When a neutral Al atom on Ga's site in clean GaAs(110), strained by +3.0% in its plane (1.44 nm² cell) is calculated with r²SCAN+rVV10, the mean Al–host bond length ⟨d⟩ at a site in the outermost atomic layer is 2.45 Å, the mean Al–host bond length d_avg at a site in the second atomic layer is 2.49 Å, the mean Al–host bond distance with Al in the 3rd atomic layer is 2.49 Å, the mean Al-host bond length in the third subsurface layer is 2.48 Å and the mean bond length ⟨d(Al–host)⟩ for Al at a site in the 6th atomic layer is 2.49 Å.